At the DD-RSH-CAM level, a Gd-for-Si substitution in HfSiO4 (I41/amd) (remark: the carriers may be the host's own; a charge may not be stable; this method missed its lab check) shows a most positive stable charge state of 3 e. According to HSE06, a C-for-Zn substitution in ordered Mg0.5Zn0.5Se (P-4m2) (alloy with an ordered atomic arrangement) has a most positive stable charge state of 2 e and a minimum stable charge state of -1 e. According to DD-RSH-CAM, an interstitial Cl atom in rhombohedral perovskite LaAlO3 (remark: a lower state may be missing; a charge may not be stable; a further charge may be stable; this method missed its lab check) has a most positive stable charge state of 3 e. According to DD-RSH-CAM, an interstitial Pd atom in ordered Mg0.125Zn0.875Se (F-43m) (alloy with an ordered atomic arrangement) (remark: a lower state may be missing; a further charge may be stable; a charge may not be stable; this method missed its lab check) has a most positive stable charge state of 2 e. According to r²SCAN+rVV10 with HSE06 band edges, a Zr-for-Sb substitution in orthorhombic Sb2Se3 (4c site, 5-fold coordinated by selenium, average site–Se distance 2.84 Å) (remark: this method missed its lab check) has a most positive stable charge state of 1 e and a minimum stable charge state of -1 e. At the HSE06 level, an I-for-S substitution in galena (PbS) (Fm-3m) (remark: a further charge may be stable; this method missed its lab check) shows a most positive stable charge state of 1 e and a minimum stable charge state of 0.00 e. According to HSE06, a Ca-for-Al substitution in YAG (Y3Al5O12) (Ia-3d) (lattice site of multiplicity 16 and Wyckoff letter a, bonded to 6 O, bond lengths averaging 1.92 Å) (remark: not checked against measurements) has a most positive stable charge state of 1 e and a minimum stable charge state of -1 e. At the DD-RSH-CAM level, interstitial C in zinc-blende ZnS (F-43m) (remark: a lower state may be missing; a charge may not be stable; this method missed its lab check) shows a most positive stable charge state of 4 e. According to DD-RSH-CAM, Ag on Al's site in YAl3N4 (Cm) (an ordered alloy, on the 2a site with 4 N neighbours at a mean 1.96 Å) (remark: the carriers may be the host's own; a charge may not be stable; a further charge may be stable) has a most positive stable charge state of 4 e. According to DD-RSH-CAM, a Be-for-Cd substitution in ordered Mg0.75Cd0.25Te (P-43m) (alloy with an ordered atomic arrangement) (remark: a charge may not be stable; a further charge may be stable) has a most positive stable charge state of 2 e and a minimum stable charge state of 0.00 e. At the DD-RSH-CAM level, a Br-for-N substitution in wurtzite InN (remark: a further charge may be stable; this method missed its lab check) shows a most positive stable charge state of 2 e and a minimum stable charge state of 0.00 e. At the HSE06 level, La on Ga's site in ZnInGaO4 (R3m) (remark: a charge may not be stable; the carriers may be the host's own) shows a most positive stable charge state of 2 e. According to DD-RSH-CAM, an interstitial Cr atom in molybdenite (MoS2) (P63/mmc) (remark: a lower state may be missing; a further charge may be stable; this method missed its lab check) has a most positive stable charge state of 2 e and a minimum stable charge state of 0.00 e. At the HSE06 level, Si on S's site in Ge4Se3S (P-1) (an ordered alloy) (remark: a charge may not be stable; a further charge may be stable) shows a most positive stable charge state of 2 e. At the HSE06 level, a Pd-for-Ta substitution in B-Ta2O5 (remark: a further charge may be stable) shows a most positive stable charge state of 3 e and a minimum stable charge state of -5 e. At the HSE06 level, an interstitial Mg atom in ordered ZnSe0.25S0.75 (P-43m) (alloy with an ordered atomic arrangement) (remark: a lower state may be missing; a further charge may be stable; this method missed its lab check) shows a most positive stable charge state of 2 e. According to HSE06, Mo on Bi's site in rhombohedral Bi2Se3 (R-3m) (remark: this method missed its lab check) has a most positive stable charge state of 1 e and a minimum stable charge state of 0.00 e. At the r²SCAN+rVV10 with HSE06 band edges level, an interstitial Pt atom in sphalerite-type CdTe (remark: a lower state may be missing; a further charge may be stable) shows a most positive stable charge state of 1 e and a minimum stable charge state of 0.00 e. At the DD-RSH-CAM level, an interstitial K atom in zinc-blende AlP (remark: a lower state may be missing; this method missed its lab check) shows a most positive stable charge state of 1 e and a minimum stable charge state of 0.00 e. According to HSE06, a Li-for-Al substitution in zinc-blende AlSb (remark: a further charge may be stable) has a most positive stable charge state of 0.00 e and a minimum stable charge state of -2 e. At the DD-RSH-CAM level, a Pb-for-Ga substitution in GaSb-I (remark: this method missed its lab check) shows a most positive stable charge state of 1 e and a minimum stable charge state of -1 e. At the r²SCAN with HSE06 band edges level, an O-for-As substitution in luzonite Ga0.75Al0.25As (P-43m) (alloy with an ordered atomic arrangement) (remark: a further charge may be stable; this method missed its lab check) shows a most positive stable charge state of 1 e and a minimum stable charge state of -1 e. At the HSE06 level, a F-for-P substitution in ordered Ga0.25Al0.75P (P-43m) (alloy with an ordered atomic arrangement) shows a most positive stable charge state of 2 e and a minimum stable charge state of 0.00 e. According to r²SCAN with HSE06 band edges, Rh on In's site in InAl3P4 (P-43m) (an ordered alloy) has a most positive stable charge state of 2 e.